Computed values

r2SCAN shifted to the HSE06 gap+SOC run on Bi3AlS6 (Cmc21) finished: calculated absorption onset relative to the band gap = 0.08 eV, optical absorption edge at 10 μm⁻¹ (direct transitions only) = 2.03 eV, direct absorption coefficient at 589 nm = 13 per μm, ideal PCE at 0.5 μm absorber thickness (direct transitions only) = 26.9 %
r2SCAN+U shifted to the HSE06 gap run on monoclinic MoP2O7 (No. 4) finished: calculated absorption onset relative to the band gap = 0.11 eV, optical absorption edge at 10 μm⁻¹ (direct transitions only) = 2.26 eV, direct absorption coefficient at 589 nm = 0.58 per μm, ideal PCE at 0.5 μm absorber thickness (direct transitions only) = 13.6 %
r2SCAN+U shifted to the HSE06 gap run on MnPO4 (Pnma) finished: calculated absorption onset relative to the band gap = 0.13 eV, optical absorption edge at 10 μm⁻¹ (direct transitions only) = 3.34 eV, direct absorption coefficient at 589 nm = 0.00 per μm, ideal PCE at 0.5 μm absorber thickness (direct transitions only) = 9.0 %
r2SCAN shifted to the HSE06 gap run on monoclinic FeAsTe (No. 4) finished: calculated absorption onset relative to the band gap = 0.39 eV, optical absorption edge at 10 μm⁻¹ (direct transitions only) = 1.74 eV, direct absorption coefficient at 589 nm = 24 per μm, ideal PCE at 0.5 μm absorber thickness (direct transitions only) = 21.8 %